Ag₂TeBr₆ [R3̄] (at the lattice parameters of Ag₂TeCl₆) was studied in r2SCAN+D3(BJ), where its mean distance to the nearest neighbour equals 2.697 Å and its mean distance from the Br site to its 3 nearest neighbours equals 2.773 Å.

TaWN₂ (tantalum tungsten nitride) [P31m] was studied in HSE06, where its volume equals 11 Å³ per atom.

Na₂In₂SiGe₃O₁₂ [P1] was studied in HISS+SOC, where its theoretical smallest direct gap equals 5.884 eV.

Within HSE06, intermetallic BaSrLaCa₃ [I4/mmm] is found to have a longitudinal speed of sound in a polycrystal of 3.143 km/s, a transverse speed of sound in a polycrystal of 1.806 km/s and an elastic Debye temperature of 163.9 K.

Within PBEsol, intermetallic LaIr₂Al₂ [I4/mmm] (at the lattice parameters of LaIr₂Ga₂) is found to have a resistivity from phonons at 300 K (in the basal plane) of 26.61 μΩ cm, a resistivity from phonons at 300 K (along c) of 11.06 μΩ cm, an electron-phonon coupling constant λ of 0.308 and an electrons' mean free path at 300 K of 8.268 nm.

Within r2SCAN+rVV10, Ti3FeRh2 [P4/mmm] is found to have a density of states within about 0.4 eV of the Fermi level of 0.806 states/eV per atom.

KLuPo₂ [P6₃/mmc] was studied in SG4, where its theoretical smallest direct gap equals 1.233 eV.

Within r²SCAN, ThCr2Si2-type SrCo2Si2 [I4/mmm] is found to have a density of states within about 0.2 eV of the Fermi level of 0.339 states/eV per atom, a Drude plasma energy (mean over directions) of 3.689 eV, a Drude plasma energy (in the basal plane) of 3.349 eV, a Drude plasma energy (along c) of 4.288 eV, a resistivity times mean free path, ρλ (mean over directions) of 19.78 10⁻¹⁶ Ω m² and a resistivity times mean free path, ρλ (in the basal plane) of 21.26 10⁻¹⁶ Ω m².

CrIrTe (chromium iridium telluride) [Cmcm] (+2.4% [010]/[001] shear strain) was studied in PBEsol+DMFT, where its largest lasting moment of a d shell in the paramagnet equals 0.251 μB, its largest instantaneous moment of a d shell equals 2.006 μB and its mass enhancement of the quasiparticles equals 1.248.

gallium niobate (GaNbO₄) [P2/c] was studied in optPBE-vdW, where its energy relative to the C2/m structure equals -0.65 meV/atom.

Within HSE06, AuAlSe₂ (gold aluminum selenide) [C2/m] is found to have a theoretical band gap of 1.9 eV.

Rb2AuCuTe2 [C2/m] was studied in r²SCAN, where its hole mass (harmonic mean over directions) equals 0.397 m_e.